gas-phase reaction HfCp2Cl2 + SiH(NH2)3 → HfHCp2Cl + SiCl(NH2)3, second reactant: a molecular model of a hydride on nitride; surface modeled: silicon nitride by ωB97X-D3(BJ) → Hf-H distance (new bond, first product) 1.83 Å, Mayer bond index for the Hf-H bond formed in the first product 0.95, Hirshfeld stockholder charge on the first product's hafnium atom 0.45 e, length of the new silicon–chlorine bond in the second reaction product 2.07 Å, Mayer bond order of the new Si-Cl bond in the second product 1.10, Hirshfeld partial charge q(Si) in the second product 0.44 e
WZ Ga0.67Sc0.33N(0001) between N-terminated WN(0001) plates with no voltage across them, 8 cation planes thick, ordered alloy with zigzag chains of the rarer cation, NiAs-type WN strained to fit the film, abrupt single-domain model, planes counted from the interface that the polarization points away from by r2SCAN+rVV10 (remark: not checked against measurements; an electrode reconstructed) → PDOS of cation plane 7 at the Fermi level 0.0049 per eV per cation, PDOS of cation plane 8 at the Fermi level 0.0062 per eV per cation
InGaZnO4 with an amorphous structure, In atom (bonded to 4 O; to 5 O without the defect; 2.59 Å from the defect) at an O vacancy (charge 0; the missing O was bonded to 2 In and 2 Ga; nearest metals In at 1.6 Å, Ga at 2.0 Å, Ga at 2.4 Å, In at 2.6 Å and Zn at 2.9 Å) by LAK on r2SCAN geometries (remark: such values missed their lab check, which had only other elements; a learned potential made the glass) → ¹¹⁵In NMR quadrupolar coupling parameter C_Q 132 MHz
Cu–Cs pair (neutral atoms, isolated), energies in the center-of-mass system, collision at zero impact parameter, lowest state found by scalar-relativistic ωB97M-V (remark: not checked against measurements) → minimum interatomic separation R_min in a collision at 1 eV 2.049 Å, minimum interatomic separation R_min in a collision at 3 eV 1.885 Å, minimum interatomic separation R_min in a collision at 10 eV 1.636 Å, minimum interatomic separation R_min in a collision at 30 eV 1.383 Å, minimum interatomic separation R_min in a collision at 100 eV 1.106 Å, minimum interatomic separation R_min in a collision at 300 eV 0.877 Å